Simulation summary

| formula | system | functional | remark | log10 k_∞ (s⁻¹), upper bound, 200 °C | log10 k_∞ (s⁻¹), upper bound, 300 °C | log10 k_∞ (s⁻¹), upper bound, 400 °C |
|---|---|---|---|---|---|---|
| the gas-phase reaction ZnCl2(OH2) → ZnCl2 + H2O | - | a collision-limit estimate on ωB97M(2)//PBE0-D3(BJ) | not checked against measurements | 9.5 | 10.5 | 11.2 |
| gas-phase reaction [ZnHBr]2 → 2 ZnHBr | - | a collision-limit estimate on r2SCAN-D4//PBE0-D3(BJ) | not checked against measurements | 8.3 | 9.7 | 10.7 |
| gas-phase reaction SnH2F2 → SnHF2 + H | - | a collision-limit estimate on ωB97M(2)//PBE0-D3(BJ) | not checked against measurements | -16.9 | -11.0 | -6.8 |
| the gas-phase reaction Zr(OH)4 → Zr(OH)3 + OH | - | a collision-limit estimate on r2SCAN-D4//PBE0-D3(BJ) | not checked against measurements | -39.4 | -29.7 | -22.9 |
| gas-phase reaction CoCp(chd) → Co(chd) + Cp | chd: 1,3-cyclohexadiene | a collision-limit estimate on CCSD(T)//PBE0-D3(BJ) | not checked against measurements; a ground state's spin is unsure; a large T1 diagnostic | -34.1 | -24.5 | -17.7 |
| gas-phase reaction SnCl3(OPh) → SnCl3 + OPh | - | a collision-limit estimate on r2SCAN-D4//PBE0-D3(BJ) | not checked against measurements | -3.9 | 0.2 | 3.0 |
| the gas-phase reaction Cr(C2Me2)(CO)5 → Cr(C2Me2)(CO)4 + CO | C2Me2: 2-butyne | a collision-limit estimate on ωB97M(2)//PBE0-D3(BJ) | not checked against measurements | 9.4 | 10.8 | 11.7 |
| the gas-phase reaction TeBr2 → TeBr + Br | - | a collision-limit estimate on CCSD(T)//PBE0-D3(BJ) | not checked against measurements; spin-orbit coupling is treated only roughly | -5.8 | -2.1 | 0.5 |
| gas-phase reaction GaMe2(OH) → GaMe(OH) + Me | - | a collision-limit estimate on r2SCAN-D4//PBE0-D3(BJ) | not checked against measurements | -13.4 | -7.9 | -4.0 |
| gas-phase reaction ReCl2 → ReCl + Cl | - | a collision-limit estimate on ωB97M(2)//PBE0-D3(BJ) | not checked against measurements; a ground state's spin is unsure | -33.7 | -24.9 | -18.7 |
| the gas-phase reaction RuCpMe(CO)2 → RuMe(CO)2 + Cp | - | a collision-limit estimate on ωB97M-V//PBE0-D3(BJ) | not checked against measurements; unsure, as CCSD(T) disagrees | -24.2 | -16.3 | -10.7 |
| gas-phase reaction BMe2(NCO) → BMe2 + NCO | - | a collision-limit estimate on ωB97M(2)//PBE0-D3(BJ) | not checked against measurements | -44.6 | -33.5 | -25.7 |